(111)-oriented Pt9Si2As6 surface (Fm-3m); r2SCAN+rVV10; work function Φ: 4.67 eV
strontium niobium oxide (Sr3Nb2O7) (I4/mmm); r²SCAN; modulus of rigidity: 78 GPa; E: 201 GPa
In4Sc6CuAg4Li5O20 (C2/m); DD-RSH-CAM with spin-orbit coupling; theoretical electronic band gap: 4.21 eV
tantalum tungsten carbide (TaW7C8) (P-6m2); r²SCAN; modulus of rigidity: 265 GPa; E: 648 GPa
lutetium actinium sulfide (LuAcS3) (Pnma); r2SCAN+rVV10; theoretical electronic band gap: 1.01 eV
Sr5H2Si2O8 (P21/c); HSE; theoretical electronic band gap: 5.31 eV
Ag12Ti5SnS18 (P1); r2SCAN+rVV10; ΔHf: -0.70 eV per atom
NaSr3GaAs2Te2 (P21/c); r2SCANh; theoretical electronic band gap: 1.96 eV
Hg3Te2Se (P42/mmc); r2SCAN+rVV10; ΔHf: -0.04 eV per atom
Hf-Au-Sn compound Hf3Au4Sn4 (Pmn21); r²SCAN (remark: with spin-orbit coupling); signed distance to the hull of all other phases (positive above): 107 meV per atom
TiVGa6 (P4/mmm); r2SCAN+rVV10 (remark: the magnetic order is undecided); maximum atomic magnetic moment μ_max: 0.16 μ_B; magnetisation μ0M: 0.01 T; magnitude of the spin polarization at the Fermi level: 1 %; magnetic energy difference ΔE = E_other − EFM (lowest-energy other order): -1 meV per magnetic atom
erbium hafnium nitride (ErHfN2) (Fd-3m); r²SCAN (remark: 4f moments left out); magnetic moment per atom: 0.00 μB/atom
niobium aluminum carbide (Nb3Al2C) (P4132), (221) face; r2SCAN+rVV10; surface energy σ: 2.68 J/m²
Be13C5N2 (C2); diffusion Monte Carlo on cohesion (with LDA's fixed nodes, against r2SCAN); change in cohesive energy on going from DFT to diffusion QMC: -0.29 eV per atom
Fe-Pt compound FePt8 (I4/mmm); r²SCAN; maximum atomic magnetic moment μ_max: 3.58 μ_B; magnetisation μ0M: 0.51 T; magnitude of the spin polarization at the Fermi level: 4 %; magnetic energy difference ΔE = E_other − EFM (lowest-energy other order): 46 meV per magnetic atom
magnesium tantalum oxide (Mg5Ta4O15) (P1), (001) face; r²SCAN; surface energy σ: 1.00 J/m²
Co-Cu-Ga compound Co3CuGa4 (P4/mmm); r2SCAN+rVV10; modulus of rigidity: 75 GPa; E: 196 GPa
Si2O3Se (Cm); HSE; theoretical direct band gap: 5.10 eV; theoretical band-gap energy (incl. SOC): 5.05 eV
barium antimonide (Ba5Sb3) (P63/mcm); HSE; theoretical direct band gap: 0.54 eV
NbAl6CuBa16Sb8S40 (Cm); HSEsol; volume per atom: 26.1 Å3/atom
Nb2BC (Cmcm); r2SCAN+rVV10; volume per atom: 11.5 Å3/atom
Pt3AlSi5 (Imm2); r²SCAN; modulus of rigidity: 43 GPa; E: 119 GPa
CaNb3C4 (R-3m); r²SCAN; ρ_calc: 6.22 g/cm³; signed distance to the hull of all other phases (positive above): 164 meV per atom; cohesive energy per atom: 6.88 eV per atom; electronic density of states at the Fermi level N(EF): 0.37 per eV per atom
SnInAsO6 (P-31c); r2SCAN+rVV10; ΔHf: -1.71 eV per atom
gold niobium telluride (Au3NbTe4) (P-43m); r2SCAN+rVV10; ρ_calc: 8.29 g/cm³; signed distance to the hull of all other phases (positive above): 1 meV per atom; cohesive energy per atom: 3.77 eV per atom
calcium palladium oxide (Ca2Pd3O8) (C2/m), interstitial He; r²SCAN (remark: in a cell of 13 atoms); binding energy for single-He insertion: -0.54 eV; ΔV on adding one He atom: 2.8 Å3
WSiO5 (P4/n); r2SCAN+U+rVV10; ρ_calc: 5.97 g/cm³; signed distance to the hull of all other phases (positive above): 15 meV per atom
MoTiN4H2 (Pm); r2SCAN+rVV10; volume per atom: 9.9 Å3/atom
InBa3KAs2Te2 (P2/m), neutral missing Te atom, Te-rich growth conditions; r2SCAN+rVV10; formation enthalpy: 4.05 eV
CuPt-ordered Ga2AsP (R3m), (11-20) surface; r²SCAN; surface energy σ: 0.79 J/m²
hafnium titanium nitride (Hf2Ti2N3) (C2/m); r²SCAN; ΔHf: -1.77 eV per atom
BeAg2SiTe4 (I-4); r2SCAN+rVV10; ΔHf: -0.17 eV per atom